Calculated properties

compound, system, theory, remark, result
gas-phase conversion of MoClF5 to MoCl2F4 via protonolysis by HCl with release of HF, -, PBE0-D3(BJ)//ωB97X-D3(BJ), the same calculation in ωB97M-V missed its lab check on activation energies, "activation enthalpy at 298 K (from separated reactants, singlet path) 83.6 kJ/mol"
W diffusion along the Σ7 (0001) twist grain boundary in hcp Ru, -, DFT-PBEsol, the same calculation in r2SCAN missed its lab check, energy of the substitutional W above the most stable state of W there 0.00 eV; energy of the pair of substitutional W and a vacancy on Ru sites above the most stable state of W there 1.95 eV
amorphous In-Ga oxide (In:Ga = 1:5), "O atom (bonded to 3 Ga; 3.52 Å from the defect) at interstitial H (charge -1; as a hydroxyl; nearest metals Ga at 2.2 Å, Ga at 2.3 Å, In at 2.7 Å, Ga at 3.3 Å and Ga at 3.6 Å)", LAK on r2SCAN geometries, "such values missed their lab check; a learned potential made the glass; the structure isn't a minimum in HSE06; it may ionize in a larger cell; metals trap two of the electrons, and in HSE06 such forms are almost never as stable as charge +1", quadrupole coupling C_Q of ¹⁷O 3.77 MHz
hawleyite (cadmium sulphide), Rh-for-Cd substitution, DD-RSH-CAM, -, zero phonon line (electron capture at charge +1) 2.26 eV; relaxation energy (electron capture at charge +1) 0.52 eV; mean phonon energy (electron capture at charge +1) 35 meV; lower bound on the Huang Rhys factor (electron capture at charge +1) 14.8; classical barrier to nonradiative capture (electron capture at charge +1) 1.45 eV; emission peak if radiative (electron capture at charge +1) 1.74 eV
wurtzite aluminum nitride, "Re-for-Al substitution, net spin 1 μB at charge +1 and 0 μB at charge 0", DFT-HSE06, such values missed their lab check, "relaxation energy (charge +1, from the geometry of charge 0) 0.72 eV; Huang Rhys factor (charge +1, from the geometry of charge 0) 17; effective phonon energy (charge +1, along the +1/0 configuration coordinate) 35 meV; relaxation energy (charge 0, from the geometry of charge +1) 0.71 eV; Huang Rhys factor (charge 0, from the geometry of charge +1) 16; effective phonon energy (charge 0, along the +1/0 configuration coordinate) 35 meV"
"TiN(111), with a full layer of NH in the places of the next N", "Al atom (bonded to 3 C, and to N of the surface) of intact adsorbed AlEt3, coverage 1.08 per nm²", r2SCAN on r2SCAN+rVV10 geometries, an idealized termination, Bader charge of Al (ground state) 2.29 e
hexagonal lanthana, "Sb-for-La substitution, charge +1, spin 1/2, about C3v symmetry, nucleus: Sb with 4 O at 1.99 Å, part of the defect and with the most spin", r2SCAN on HSE06 geometries, this charge is never the stable one, quadrupole coupling eQVzz/h of ¹²¹Sb 130 MHz; net spin on the atom (in its Voronoi cell) 0.364 electrons
cobalt replacing ruthenium at a Σ9 (221)/[1-10] symmetrical tilt grain boundary in RuAl with the CsCl structure, 1.25 solute atoms per nm², LDA + Landauer transport, the same calculation in r2SCAN missed its lab check on pure metals' clean boundaries; what a magnetic solute adds depends strongly on the functional; may not be converged, specific resistance added to the clean boundary's 0.098 fΩ m²; specific resistance 0.914 fΩ m²; mean electron reflection probability 55.8 %; Landauer conductance per area 0.6101 ×10¹⁵ S/m²
alpha-aluminum oxide, "Be-for-Al substitution, charge 0, spin 1/2, about C1 symmetry, nucleus: Be with 3 O at 1.59 to 1.61 Å, part of the defect, 2.74 Å from the atom with the most spin", PBEsol on HSE06 geometries, -, isotropic ⁹Be hyperfine coupling a 0.21 MHz; axial ⁹Be hyperfine coupling b (A∥ = a + 2b) -0.31 MHz; quadrupole coupling eQVzz/h of ⁹Be 1.89 MHz; net spin on the atom (in its Voronoi cell) -0.001 electrons
C-on-Si substitutional center near the interface of SiO2 with the polar basal planes of 4H-SiC, "5.2 Å into the amorphous SiO2 from interface 2, the C face, (000-1), of 4H-SiC against SiO2, at a site bonded to 4 O", DFT-HSE06, one site in one model; this method missed its lab check, isotropic O-17 hyperfine coupling of the atom with the most spin (charge state +1) -37.6 MHz
"bare Si(100), with buckled dimers (p(2×2))", "gain peak (mostly the antisymmetric C-H stretch of CH3 bonded to N) in the infrared difference spectrum (after less before, reacting groups only, field normal to the surface, 20 cm-1 line width) of the step SiMe3(NMe2) → SiMe3* + NMe2*, 1.2 nm² cell", r2SCAN+rVV10, the product may have lower forms, harmonic wavenumber 2998 cm-1
amorphous Ga2O3, "O atom (bonded to 3 Ga; 2.64 Å from the defect) at an O vacancy (charge 0; the missing O was bonded to 3 Ga; nearest metals Ga at 1.5 Å, Ga at 1.6 Å, Ga at 2.1 Å, Ga at 3.2 Å and Ga at 3.4 Å)", HSE06 on r2SCAN geometries, such values missed their lab check; a learned potential made the glass, quadrupole coupling C_Q of ¹⁷O 7.22 MHz